DFT results

| Crystal | System | Functional | Remark | Result |
|---|---|---|---|---|
| a-InGaZnO (In:Ga:Zn = 1:3:6) | O atom (bonded to 1 In and 3 Zn; to 1 In and 2 Zn without the defect; 3.38 Å from the defect) at interstitial H (charge +1; as a hydroxyl; nearest metals Zn at 2.5 Å, Zn at 2.7 Å, In at 2.7 Å, Zn at 2.7 Å and Ga at 2.8 Å) | HSE06 on r²SCAN geometries | such values missed their lab check; a learned potential made the glass; includes a lasting rearrangement of the glass | quadrupole coupling C_Q of ¹⁷O 2.31 MHz |
| low-density a-InGaZnO4 (ρ = 5.24 g/cm³) | O atom (bonded to 3 In and 1 Ga at 1.93 to 2.33 Å), defect-free, melt-quenched sample 5 | r2SCAN meta-GGA | such values missed their lab check; a learned potential made the glass | quadrupole coupling C_Q of ¹⁷O -2.30 MHz; field-gradient asymmetry η 0.55 |
| a-InZnO (In:Zn = 5:1) | O atom (bonded to 3 In and 1 Zn; 3.64 Å from the defect) at an O vacancy (charge +2; the missing O was bonded to 4 In; nearest metals In at 2.1 Å, In at 2.2 Å, In at 2.3 Å, In at 2.3 Å and In at 3.4 Å) | HSE06 on r²SCAN geometries | such values missed their lab check; a learned potential made the glass; includes a lasting rearrangement of the glass | quadrupole coupling C_Q of ¹⁷O -2.43 MHz |
| a-InGaZnO (In:Ga:Zn = 4:1:1) | O atom (bonded to 3 In and 1 Zn; 3.83 Å from the defect) at an O vacancy holding two H (charge +2; as one H on metal and a hydroxyl; the missing O was bonded to 2 In, 1 Ga and 1 Zn; nearest metals In at 1.6 Å, Ga at 2.4 Å, In at 2.5 Å, Zn at 2.8 Å and In at 3.7 Å) | r2SCAN meta-GGA | such values missed their lab check; a learned potential made the glass; the sign means little, as η is near 1 | quadrupole coupling C_Q of ¹⁷O -1.64 MHz; field-gradient asymmetry η 0.94 |